Q: What does RPBE//rev-vdW-DF2 give for breakdown of Al(CH3)2F already adsorbed on platinum (111) into Al(CH3)F* and CH3* (remark: further bonds break past the saddle)?
A: The energy of the transition state relative to the gas-phase reactant is -1.04 eV.

Q: What does r2SCAN give for a defect pair of strontium on the hafnium site and aluminum on the hafnium site (Sr_Hf–Al_Hf) in hafnium zirconate (HfZrO4) in Pc, #7 (polar o-phase, (001) planes stacked Hf/Zr/Hf/Zr, q = -3)?
A: The Bader charge of O (one atom 1.2 Å from the defect's centre) is -1.44 e, the Bader charge of O (one atom 1.8 Å from the defect's centre) is -1.45 e, the Bader charge of O (one atom 2.3 Å from the defect's centre) is -1.45 e, the Bader charge of O (one atom 2.7 Å from the defect's centre) is -1.33 e, the Bader charge of O (one atom 2.8 Å from the defect's centre) is -1.31 e and the Bader charge of O (one atom 2.9 Å from the defect's centre, the lower in value of 2 sorts there) is -1.39 e.

Task: estimate the PBEsol result for the band of the rock of CH3 bonded to C (mixed with the rock of CH3 bonded to N; C-C stretch of CH3 bonded to C; the higher in wavenumber of 2 such; 4 modes per cell) at the reacting site after the step O-H* + Hf(NEtMe)4 → O-Hf(NEtMe)3* + HNEtMe on OH/H-terminated Ge(100)-(2×1) (one of each per dimer, all OH on the same side of the dimer row) (A_cell = 1.3 nm²) (remark: not checked against measurements; the product may have lower forms).
Answer: infrared intensity (per cell, field normal to the surface) 6.2 km/mol

Task: estimate the PBEsol ΔSCF on r2SCAN+rVV10 geometries result for a C atom (in C5H14NOSn; bonded to H, 2 C and Sn) of the adsorbed product of the step O-Sn(iPr)(NMe2)2* + H2O → O-Sn(iPr)(NMe2)(OH)* + HNMe2 (earlier: Sn(iPr)(NMe2)3 binds at O-H and loses NMe2 as HNMe2) on amorphous InGaZnO4 surface with OH at an areal density of 6.9 nm⁻² (adsorbed at a surface density of 0.86 × 10¹⁴ per cm²) (remark: not checked against measurements; one small patch, and a learned potential made the glass; the surface is metastable, as it has a lower form; the product may have lower forms).
Answer: core-level C 1s binding-energy shift (relative to C bonded to H, 2 C and Sn in gaseous Sn(iPr)(NMe2)3) -0.47 eV

Q: What does LDA on r2SCAN+rVV10 geometries give for a freestanding (100)-oriented film of rocksalt MgO (Fm-3m, 7 cation layers thick) (3×3 cell with bare faces: 1 Sr substituted for Mg, 79 Å² cell, dopant layer = 2nd cation layer from the surface) (remark: not checked against measurements)?
A: The solution energy (taking up rock-salt SrO and giving off rock-salt MgO) is 2.325 eV per Sr and the change on doping in the vacuum-level step (face near the dopants minus far face) is 0.04 eV.

Q: What does r2SCAN-D4/SMD//B3LYP-D4 give for HO2⁻ cleavage of the Si-O bond in Si(CH3)2(OH)-OSi(OH)3, a cluster model of low-k organosilicate glass, in aqueous solution with the O-O bond of HO2⁻ retained (3 extra explicit H2O, [etchant] = 1 M, associative pathway) (remark: this method missed its lab check; the change with temperature is unreliable)?
A: The log10 of the Eyring rate per bond in s⁻¹ (80 °C, 1 mol/L of etchant) is 2.6.

Q: What does r2SCAN give for ruthenium monosilicide (RuSi) in Pm-3m, #221 (sheared along [-1-11] on (123), cell otherwise free to relax)?
A: The strain energy (at 1.4% shear strain) is 1.0 meV/atom, the strain energy (at 3.5% shear strain) is 6.2 meV/atom, the strain energy (at 7% shear strain) is 26.2 meV/atom, the strain energy (at 10.5% shear strain) is 60.4 meV/atom and the strain energy (at 14% shear strain) is 105.3 meV/atom.

Q: What does HSE06 give for a defect pair of a hydrogen interstitial defect and nitrogen on the carbon site (H_i–N_C) in 4H-carborundum in P6_3mc, #186 (energetically preferred configuration in each charge state) (remark: the pair may not be bound; not checked against measurements)?
A: The transition level above valence band (+2/0) is 1.18 eV, the pressure coefficient of the transition level's height above the valence band (+2/0) is 0 meV/GPa and the pressure coefficient of the transition level's depth below the conduction band (+2/0) is 2 meV/GPa.

Q: What does PBE0-D3(BJ)//ωB97X-D3(BJ) give for the gas-phase dissociation MgCp(vinyl) → MgCp + C2H3 (remark: not checked against measurements)?
A: The bond dissociation energy at 0 K is 2.92 eV.

Q: What does LC-ωPBE-D3(BJ)/SMD//B3LYP-D4 give for the aqueous cleavage of the Si-O bond of SiF3-OAl(OH)3⁻ (a cluster model of a silicate of Al) by F⁻ (3 extra explicit H2O, [etchant] = 1 M, associative pathway) (remark: this method missed its lab check; in ωB97M-V/SMD it lies below a neighboring minimum, so is no barrier from that side; continuum solvation is poor at so high a charge; includes the metal's uptake of water; the metal may hold too few waters; forms with a further bridge, which can be much lower, were left out)?
A: The Gibbs energy of the first transition state relative to the separated reactants (Si-F forms, 25 °C) is 43.1 kJ/mol.

Task: estimate the ωB97X-D3(BJ) result for the reactant complex of the gas-phase ligand exchange GeCl(CH3)3 + Al(CH3)3 → Ge(CH3)4 + Al(CH3)2Cl (singlet).
Answer: Al-Cl distance (bond that the reaction forms) 2.53 Å and Al-Cl Mayer bond order (bond that the reaction forms) 0.34

Task: estimate the rev-vdW-DF2//r2SCAN+rVV10 result for the reaction H2O(g) → O(surface) + H2(g) on rearranged bare-surface C54-TiSi2(001) with 0.6 O atoms per nm² adsorbed (A = 1.57 nm² per surface cell) (remark: not checked against measurements; a rebuilt layer, which a real surface needn't reach).
Answer: mean reaction energy (from zero up to this coverage) -1.96 eV

Task: estimate the r2SCAN+rVV10 result for a gain peak (mostly the antisymmetric C-H stretch of CH3 bonded to C; the lower in wavenumber of 2 such) in the infrared difference spectrum (after less before, reacting groups only, field normal to the surface, 20 cm-1 line width) of the step O-H* + AlEt3 → O-AlEt2* + C2H6 on hydroxylated monoclinic HfO2(-111) slab carrying 2.3 bridging and 2.3 terminal OH groups per square nanometer (A_cell = 1.3 nm²) (remark: such values missed their lab check in r2SCAN+rVV10; the product may have lower forms).
Answer: harmonic wavenumber 3032 cm-1

Q: What does binary-encounter-Bethe (BEB) theory on G0W0 levels//ωB97X-D3(BJ) give for gaseous GeMe3(SiCl3) (name: trimethyl(trichlorosilyl)germane) (remark: not checked against measurements)?
A: The total electron-impact ionization cross section at 70 eV is 26.3 Å², the total electron-impact ionization cross section at 100 eV is 25.0 Å², the total electron-impact ionization cross section at 200 eV is 19.1 Å², the total electron-impact ionization cross section at 500 eV is 10.9 Å² and the total electron-impact ionization cross section at 1000 eV is 6.49 Å².

Q: What does TASK on r2SCAN+rVV10 geometries give for a short-circuited metal-insulator-metal stack (metal: Mo(110), insulator: wurtzite Al0.67Sc0.33N(0001)) (8 cation planes thick, ordered alloy with zigzag chains of the rarer cation, bcc Mo strained to fit the film, abrupt single-domain model, with 1 N removed and 1 O added for each outermost cation at its top interface, polarized away from the top interface) (remark: not checked against measurements)?
A: The out-of-plane electric field in the film (negative if it opposes the polarization) is 3.1 MV/cm.

Task: estimate the ωB97M-V/SMD//B3LYP-D4 result for the Si–N bond-breaking reaction between OH⁻ and a cluster mimicking silicon nitride (Si(NH2)3-NH2) under aqueous conditions (4 extra explicit H2O, [etchant] = 1 M, associative pathway) (remark: this method missed its lab check).
Answer: electronic energy of the product complex relative to the separated reactants -104.0 kJ/mol

Task: estimate the r2SCAN result for a (001)-oriented surface of titania (TiO2) in I4_1/amd, #141 (anatase structure, 19.2 Å slab, relaxed in the 1×1 cell, cut between atomic planes 1.58 Å apart, with O outermost on both sides, for the Ti atom 0.56 Å below the outermost atom).
Answer: outward displacement from the bulk site -0.06 Å, lateral displacement from the bulk site 0.05 Å, Bader charge 2.28 e and shortest Ti-O distance 1.737 Å

Task: estimate the r2SCAN result for a Ga atom (bonded to 4 O; 2.48 Å from the defect) at interstitial H (charge +1; as a hydroxyl; nearest metals Ga at 2.4 Å, Zn at 2.5 Å, Ga at 2.5 Å, Ga at 2.6 Å and Zn at 3.3 Å) in amorphous Ga-Zn oxide (Ga:Zn = 2:1) (remark: such values missed their lab check; a learned potential made the glass; the sign means little, as η is near 1).
Answer: quadrupole coupling C_Q of ⁷¹Ga -10.7 MHz and field-gradient asymmetry η 0.98

Task: estimate the harmonic transition-state theory on r2SCAN+rVV10//rev-vdW-DF2 result for the reaction AlH3(N(CH3)3)* → AlH2(N(CH3)3)* + H* on Ir(111) precovered with 1.9 hfac per nm² (1.61 nm² cell, hfac: hexafluoroacetylacetonate) (remark: the same calculation in rev-vdW-DF2 missed its lab check on clean surfaces' barriers; may be too fast, as any rise to the separated fragments isn't counted).
Answer: log10 of the reaction probability per collision from the gas (300 °C, if the layer doesn't block it) 0.0

Task: estimate the HSE06 result for B_i near the SiO2/Si(001) interface in model 2 (0.6 Å into the Si from interface 1, bonded to 2 O + 1 Si at charge +1, bonded to 2 O + 1 Si at charge -1) (remark: one site in one model).
Answer: net spin moment (charge state -1) 0.00 μB, length of the B atom's shortest bond, to O (charge state -1) 1.338 Å and intrinsic atomic orbital (IAO) charge of the B atom (charge state -1) 0.38 e

Q: What does r2SCAN give for zinc-blende AlN co-doped with 2.08% Si on the cation sublattice and 2.08% C on the anion sublattice (cell and ions relaxed to zero stress, single Al47SiCN47 SQS cell) (remark: not checked against measurements)?
A: The lattice constant a is 4.370 Å.

Task: estimate the r2SCAN+rVV10 result for the etch step *ReF4 + *F → ReF5(g) (the Re is an adatom, and takes F from the terrace) on Re(0001) with 3.8×10¹⁴ cm⁻² F adsorbed on the terrace (A = 1.05 nm² per surface cell) (remark: not checked against measurements).
Answer: activation barrier 1.01 eV and reverse barrier (from the adsorbed products) 0.05 eV

Task: estimate the r2SCAN+rVV10//rev-vdW-DF2 result for the reaction Si2H6* → SiH3SiH2* + H* on Si-terminated CoSi2(111) precovered with 2.7 Me-amd per nm² (1.49 nm² cell, Me-amd: N,N'-dimethylacetamidinate) (remark: the same calculation in rev-vdW-DF2 missed its lab check on clean surfaces' barriers; the layer rearranges into a lower form than its reference; the layer rearranges into a higher form than its reference, and a lower one may exist; the layer has a lower arrangement that the search missed).
Answer: reverse activation barrier from the separately adsorbed products 1.39 eV

Q: What does HSE06 give for interstitial Ag in beta-Si3N4 in P63/m (charge -2, spin 1/2, about Cs symmetry, nucleus: Si with 4 N at 1.69 to 1.75 Å, 3.2 Å from the atom with the most spin, mean of 2 alike) (remark: this charge is never the stable one; the isotropic part lacks core polarization)?
A: The principal ²⁹Si hyperfine value (smallest in size) is -31.3 MHz, the principal ²⁹Si hyperfine value (middle in size) is -31.7 MHz and the principal ²⁹Si hyperfine value (largest in size) is -37.4 MHz.